First-principles data

[HSE06] β-MoB (space group Cmcm), Au substituting for Mo, 25% Au: electronic density of states near the Fermi level (within about 0.4 eV) = 0.246 states/eV per atom
[PBEsol] KSn2Se2S2 (space group P1, #1): hole conductivity effective mass (directional harmonic mean) = 2.010 m₀, E_mix (ref. KSn2Se4 and KSn2S4, both Cm) = 3.157 meV atom⁻¹
[PBEsol+SOC] UPb2 (space group Cmmm, #65), (100)-oriented surface, 4.5-Å-thick slab: magnetic moment = 0.48 μB per atom
[PBEsol] Nb5WMn4 (space group P4/mmm, #123), (101)-oriented surface, 12.0-Å-thick slab: magnetic moment = 0.31 μB per atom
[PBEsol] Ca2IrCuN (space group P4/mmm), neutral Cu interstitial, 30-atom cell, from the pure elements: defect formation energy = 0.79 eV
[r²SCAN] Al3P2Sb (space group Imm2), neutral Sb-on-P antisite, 54-atom cell, from the pure elements: defect formation energy = 1.25 eV
[r2SCAN+D4] ordered In0.5Ga0.5Se (space group C2/m, #12), sheet, 1L nanosheet: electron affinity = 3.98 eV
[r2SCAN+D3(BJ)] Mo2ReSSe5 (space group Cm, #8), sheet, 1L nanosheet (remark: doubtful): work function = 4.20 eV